hexagonal Bi3Ga3Y10 (P-62m, hexagonal), neutral Ar at an interstitial site, supercell of 32 atoms
functional: hybrid DFT (HSE06)
mean density of states in a window of roughly ±0.4 eV centred on EF: 0.510 states/eV per atom

tetragonal Co3Rh3WTi (P-4m2, tetragonal), neutral Rh on the Ti site, supercell of 32 atoms
functional: DFT (r2SCAN)
mean density of states in a window of roughly ±0.4 eV centred on EF: 0.943 states/eV per atom

La2AsTe (R3m), I substituting for Te, 1 in 13
functional: DFT-PBEsol
mean density of states in a window of roughly ±0.4 eV centred on EF: 0.512 states/eV per atom

triclinic Cu2Au2Pt3 (P-1, triclinic)
functional: DFT-PBEsol
mean density of states in a window of roughly ±0.4 eV centred on EF: 0.683 states/eV per atom

orthorhombic Cu3Al (Pmmn, orthorhombic)
functional: SOGGA
mean density of states in a window of roughly ±0.4 eV centred on EF: 0.292 states/eV per atom

rhombohedral Fe7Zr6 (R-3m, rhombohedral)
functional: DFT (LDA)
mean density of states in a window of roughly ±0.4 eV centred on EF: 1.038 states/eV per atom
spin polarization near the Fermi level: -12.36 %
maximum local spin moment: 1.731 μ_B

tetragonal NiCo2Ir (P4/mmm, tetragonal)
functional: DFT-PBEsol
mean density of states in a window of roughly ±0.4 eV centred on EF: 1.339 states/eV per atom
spin polarization near the Fermi level: -16.85 %
maximum local spin moment: 1.569 μ_B

rhombohedral AlGaBa2 (R3m, rhombohedral), Cu incorporated on the Ga sublattice, substituted fraction x = 1/7
functional: r2SCAN+SOC
mean density of states in a window of roughly ±0.4 eV centred on EF: 0.821 states/eV per atom

tetragonal Sn2Pt5 (P4/mmm, tetragonal), Bi incorporated on the Sn sublattice (12-fold site), Bi doping level: 25%
functional: hybrid DFT (HSE06)
mean density of states in a window of roughly ±0.4 eV centred on EF: 0.268 states/eV per atom

trigonal In5NiY3 (P31m, trigonal), neutral missing In atom (12-fold site), supercell of 27 atoms
functional: r2SCAN+rVV10
mean density of states in a window of roughly ±0.4 eV centred on EF: 0.405 states/eV per atom

Sr2Pt3Sn (R-3m), neutral H interstitial, 24-atom cell
functional: MS0
mean density of states in a window of roughly ±0.4 eV centred on EF: 0.423 states/eV per atom

HfZrSnN (P-6m2)
functional: r2SCAN+SOC
mean density of states in a window of roughly ±0.4 eV centred on EF: 0.421 states/eV per atom

NbPtS4 (P-3m1)
functional: DFT (r2SCAN)
mean density of states in a window of roughly ±0.4 eV centred on EF: 0.301 states/eV per atom

tetragonal Al2Mn2LaC (P4/mmm, tetragonal), neutral C on the Al site, supercell of 24 atoms
functional: hybrid DFT (HSE06)
mean density of states in a window of roughly ±0.4 eV centred on EF: 0.269 states/eV per atom
spin polarization near the Fermi level: 14.10 %
M_tot per cell: 21.12 μ_B
maximum local spin moment: 2.977 μ_B

Ta2PdSe6 (C2/m)
functional: MS-B86bl
mean density of states in a window of roughly ±0.4 eV centred on EF: 0.162 states/eV per atom

α-AuTi, Co incorporated on the Ti sublattice, substituted fraction x = 1/16
functional: BEEF-vdW
mean density of states in a window of roughly ±0.4 eV centred on EF: 0.727 states/eV per atom
spin polarization near the Fermi level: 1.92 %
M_tot per cell: 2.122 μ_B
maximum local spin moment: 1.485 μ_B

trigonal CuPt2 (P3m1, trigonal), Ag incorporated on the Pt sublattice (site 1 of 4), substituted fraction x = 1/24
functional: DFT-PBEsol
mean density of states in a window of roughly ±0.4 eV centred on EF: 0.804 states/eV per atom

tetragonal NiSe2 (I4_1/amd, tetragonal)
functional: hybrid DFT (HSE06)
mean density of states in a window of roughly ±0.4 eV centred on EF: 0.241 states/eV per atom

L12 YPd3 (Pm-3m), neutral Pd vacancy, 32-atom cell
functional: MS1
mean density of states in a window of roughly ±0.4 eV centred on EF: 0.596 states/eV per atom

CaCd2 (P63/mmc)
functional: DFT (r2SCAN)
mean density of states in a window of roughly ±0.4 eV centred on EF: 0.458 states/eV per atom

hexagonal SnTi2N (P6_3/mmc, hexagonal), neutral missing Ti atom, supercell of 32 atoms
functional: DFT-PBEsol
mean density of states in a window of roughly ±0.4 eV centred on EF: 0.619 states/eV per atom

cubic AlPt3 (Pm-3m, cubic)
functional: r2SCAN+SOC
mean density of states in a window of roughly ±0.4 eV centred on EF: 0.566 states/eV per atom

cubic CuAuSi (F-43m, cubic), Co incorporated on the Cu sublattice, substituted fraction x = 1/8
functional: HSE12s
mean density of states in a window of roughly ±0.4 eV centred on EF: 0.308 states/eV per atom

tetragonal Zn2Pt9Hf (P4/mmm, tetragonal), neutral Hf on the Zn site, supercell of 24 atoms
functional: DFT (r2SCAN)
mean density of states in a window of roughly ±0.4 eV centred on EF: 0.574 states/eV per atom

tetragonal Bi2CaSrBa2 (P-4m2, tetragonal)
functional: DFT (LDA)
mean density of states in a window of roughly ±0.4 eV centred on EF: 1.179 states/eV per atom
mixing energy relative to BaCaBi and BaSrBi in the P4/nmm structure: 8.436 meV atom⁻¹

trigonal Mo2W3NbC3 (P3m1, trigonal), Mn incorporated on the Nb sublattice, substituted fraction x = 1/4
functional: DFT (r2SCAN)
mean density of states in a window of roughly ±0.4 eV centred on EF: 0.452 states/eV per atom

CaCu4In8 (C2/m), neutral Cu-on-In antisite (10-fold site), 26-atom cell
functional: r2SCAN+SOC
mean density of states in a window of roughly ±0.4 eV centred on EF: 0.309 states/eV per atom

tetragonal TaHfTe (P4/nmm, tetragonal)
functional: r2SCAN-L
remark: doubtful
mean density of states in a window of roughly ±0.4 eV centred on EF: 0.607 states/eV per atom

Y2LuSc3Pd6 (Immm)
functional: optB88-vdW
mean density of states in a window of roughly ±0.4 eV centred on EF: 0.695 states/eV per atom

Sr2Pt4NiSi3 (P-4m2), neutral Si vacancy (5-fold site), 30-atom cell
functional: r2SCAN+rVV10
mean density of states in a window of roughly ±0.4 eV centred on EF: 0.610 states/eV per atom

orthorhombic W3TaS2Se6 (Pmm2, orthorhombic), neutral W on the S site, supercell of 24 atoms
functional: DFT (r2SCAN)
mean density of states in a window of roughly ±0.4 eV centred on EF: 0.092 states/eV per atom

tetragonal Ga4ZnSr2Ge3 (P-4m2, tetragonal), neutral interstitial Zn, supercell of 40 atoms
functional: HSEsol
mean density of states in a window of roughly ±0.4 eV centred on EF: 0.267 states/eV per atom